Task: estimate the r2SCAN meta-GGA result for Nb2Be17 (R-3m).
Answer: calculated band gap 0.00 eV
In the lab, it shows a band gap of 0 eV (rhombohedral, a metal, no gap).